The (12-38) facet of intermetallic Sc2HfTaRu4 [R-3m] was studied in DFT-r2SCAN, where its γ_surf equals 2.72 J/m^2.
The (102) facet of InAgSeS [I2_12_12_1] was studied in r²SCAN+rVV10, where its γ_surf equals 0.54 J/m^2.
The (100) surface of Y2C2Te [C2/m] was studied in DFT-r2SCAN, where its γ_surf equals 0.68 J/m^2.
Within DFT-r2SCAN, the (100) surface of PbIn16Se7S16 [P1] (remark: may be polar) is found to have a γ_surf of 0.38 J/m^2.
Within DFT-r2SCAN, the (100) facet of intermetallic Mg2Ni3Pt [Cmcm] is found to have a γ_surf of 1.74 J/m^2.
Within DFT-PBEsol, the (101) facet of intermetallic YRu5Al7 [Imm2] is found to have a γ_surf of 1.90 J/m^2.
Within DFT-r2SCAN, the (116) surface of Ba2Ag6As5 [I4/mmm] is found to have a γ_surf of 0.57 J/m^2.
Within DFT-r2SCAN, the (001) surface of LaZn3As3 [C2/m] is found to have a γ_surf of 0.21 J/m^2.
Within DFT-r2SCAN, the (112) facet of barium lanthanum zinc oxide (BaLa2ZnO5) [I4/mcm] (remark: may be polar) is found to have a γ_surf of 1.35 J/m^2.
The (311) surface of In7AlAs8 [F-43m] was studied in r²SCAN+rVV10, where its γ_surf equals 0.87 J/m^2.
The (103) surface of Ag3SbSe4 [I-42m] was studied in r²SCAN+rVV10 (remark: perhaps lowered by a distortion), where its γ_surf equals 0.39 J/m^2.
Within r²SCAN+rVV10, the (01-11) facet of bismuth indium sulfide (Bi4In2S9) [P-3c1] (remark: perhaps lowered by a distortion) is found to have a γ_surf of 0.41 J/m^2.
The (10-1) facet of sodium bismuth oxide (Na3BiO4) [P2/c] was studied in DFT-r2SCAN, where its γ_surf equals 0.61 J/m^2.
Within DFT-r2SCAN, the (10-13) facet of intermetallic LaPd5 [P6/mmm] is found to have a γ_surf of 1.58 J/m^2.
Within DFT-r2SCAN, the (0001) surface of hcp Re [P63/mmc] is found to have a γ_surf of 2.77 J/m^2.
The (001) facet of intermetallic Co3Ni2Pt [P-1] was studied in DFT-r2SCAN, where its γ_surf equals 1.66 J/m^2.
Within DFT-r2SCAN, the (102) facet of Sn3Be19Ge20P38 [P2] (remark: may be polar) is found to have a γ_surf of 1.09 J/m^2.
Within DFT-r2SCAN, the (120) facet of mercury cadmium palladium oxide (Hg8Cd7PdO16) [P-1] is found to have a γ_surf of 0.46 J/m^2.
The (0001) facet of scandium tantalum carbide (Sc4TaC4) [R-3m] was studied in DFT-r2SCAN, where its γ_surf equals 0.68 J/m^2.
Within r²SCAN+rVV10, the (0001) facet of MoPt2P7F24 [R3m] is found to have a γ_surf of 0.13 J/m^2.
Within DFT-r2SCAN, the (11-20) facet of cobalt germanide (Co5Ge) [P-3m1] is found to have a γ_surf of 1.91 J/m^2.
Within DFT-r2SCAN, the (100) facet of AlZnAsTe [Pmn2_1] is found to have a γ_surf of 0.47 J/m^2.
The (0001) facet of magnesium tantalum carbide (MgTa2C) [P-3m1] was studied in DFT-r2SCAN, where its γ_surf equals 0.71 J/m^2.
The (111) facet of zinc palladium tantalum oxide (Zn7PdTa16O48) [C2/m] was studied in DFT-r2SCAN, where its γ_surf equals 1.26 J/m^2.
Within r²SCAN+rVV10, the (100) surface of Sr3Cd2As2Se2 [Pnnm] is found to have a γ_surf of 0.57 J/m^2.
Within DFT-r2SCAN, the (01-11) facet of calcium lead bismuth telluride (CaPbBi2Te5) [P3m1] (remark: perhaps lowered by a distortion) is found to have a γ_surf of 0.15 J/m^2.
The (10-1) facet of MoGaAg11As3Se16 [Pm] was studied in r²SCAN+rVV10, where its γ_surf equals 0.26 J/m^2.
Within DFT-r2SCAN, the (001) facet of Ta2MnCu3Rb6Se4S8 [Fddd] is found to have a γ_surf of 0.12 J/m^2.
Within DFT-r2SCAN, the (01-12) facet of Sc2CsSi2Te2 [P-3m1] is found to have a γ_surf of 0.30 J/m^2.
Within r²SCAN+rVV10, the (321) surface of Hf4ReOs3 [Im-3m] is found to have a γ_surf of 3.43 J/m^2.
The (001) facet of intermetallic Ta3Pd6Hg2 [Pmmn] was studied in r²SCAN+rVV10, where its γ_surf equals 0.59 J/m^2.
Within r²SCAN+rVV10, the (100) facet of beryllium polyphosphate (BeP2O6) [C2/m] is found to have a γ_surf of 0.52 J/m^2.